r2SCAN+rVV10 run on RbICl in I4/mmm finished: frequency of the softest optical mode at the Brillouin-zone center = 26 cm⁻¹, frequency of the highest optical mode at the Γ point (LO–TO splitting included) = 200 cm⁻¹
r2SCAN+rVV10 run on PbCl2-type BaBrCl in Pnma finished: frequency of the softest optical mode at the Brillouin-zone center = 52 cm⁻¹, frequency of the highest optical mode at the Γ point (LO–TO splitting included) = 224 cm⁻¹, mean polar phonon frequency = 100 cm⁻¹
r2SCAN+rVV10 run on alpha-GaGeTe finished: frequency of the softest optical mode at the Brillouin-zone center = 40 cm⁻¹, frequency of the highest optical mode at the Γ point (LO–TO splitting included) = 296 cm⁻¹
r2SCAN+rVV10 run on HgAlS2 in Pbam finished: frequency of the softest optical mode at the Brillouin-zone center = 13 cm⁻¹, frequency of the highest optical mode at the Γ point (LO–TO splitting included) = 533 cm⁻¹
r2SCAN+rVV10 run on CsIO2F2 in Pca21 finished: frequency of the softest optical mode at the Brillouin-zone center = 28 cm⁻¹, frequency of the highest optical mode at the Γ point (LO–TO splitting included) = 850 cm⁻¹, mean polar phonon frequency = 83 cm⁻¹
r2SCAN+rVV10 run on Zn3AlAsTe3 in R3m finished: frequency of the softest optical mode at the Brillouin-zone center = 55 cm⁻¹, frequency of the highest optical mode at the Γ point (LO–TO splitting included) = 367 cm⁻¹
r2SCAN+rVV10 run on Bi4Ga2Se9 in C2/m finished: frequency of the softest optical mode at the Brillouin-zone center = 28 cm⁻¹, frequency of the highest optical mode at the Γ point (LO–TO splitting included) = 279 cm⁻¹, mean polar phonon frequency = 85 cm⁻¹
r2SCAN+rVV10 run on ZnGaON in Pmn2_1 finished: frequency of the softest optical mode at the Brillouin-zone center = 109 cm⁻¹, frequency of the highest optical mode at the Γ point (LO–TO splitting included) = 721 cm⁻¹, mean polar phonon frequency = 389 cm⁻¹
r2SCAN+rVV10 run on K2PdTe2 in Immm finished: frequency of the softest optical mode at the Brillouin-zone center = 49 cm⁻¹, frequency of the highest optical mode at the Γ point (LO–TO splitting included) = 204 cm⁻¹
r2SCAN+rVV10 run on TlSbO3 in Fd-3m finished: frequency of the softest optical mode at the Brillouin-zone center = -58 cm⁻¹, frequency of the highest optical mode at the Γ point (LO–TO splitting included) = 764 cm⁻¹
r2SCAN+rVV10 run on Be(SeCN)2 in Fdd2 finished: frequency of the softest optical mode at the Brillouin-zone center = 6 cm⁻¹, frequency of the highest optical mode at the Γ point (LO–TO splitting included) = 2218 cm⁻¹
r2SCAN+D4 run on Ge2TeI2 in R-3m finished: frequency of the softest optical mode at the Brillouin-zone center = -44 cm⁻¹, frequency of the highest optical mode at the Γ point (LO–TO splitting included) = 177 cm⁻¹
r2SCAN+rVV10 run on Rb3NbTe4 in Pnma finished: frequency of the softest optical mode at the Brillouin-zone center = 20 cm⁻¹, frequency of the highest optical mode at the Γ point (LO–TO splitting included) = 275 cm⁻¹
r2SCAN+rVV10 run on LiCuO2 in C2/m finished: frequency of the softest optical mode at the Brillouin-zone center = 160 cm⁻¹, frequency of the highest optical mode at the Γ point (LO–TO splitting included) = 730 cm⁻¹
r2SCAN+rVV10 run on CsHg2Cl5 in P31m finished: frequency of the softest optical mode at the Brillouin-zone center = -3 cm⁻¹, frequency of the highest optical mode at the Γ point (LO–TO splitting included) = 303 cm⁻¹
r2SCAN+rVV10 run on NaAgSn2Te3 in R3m finished: frequency of the softest optical mode at the Brillouin-zone center = 27 cm⁻¹, frequency of the highest optical mode at the Γ point (LO–TO splitting included) = 223 cm⁻¹